Simulation summary

Task: estimate the r²SCAN result for rhombohedral Ti5Mo2C3N4 (space group R3m, No. 160) (remark: metallic, and in good metals electrons carry most of the heat).
Answer: Debye velocity v_D 6.43 km/s, maximum sound velocity over all directions 10.00 km/s, minimum sound velocity over all directions 5.54 km/s, polycrystalline acoustic impedance 61.3 MRayl and Cahill minimum thermal conductivity κ_min at 300 K 1.67 W/(m K)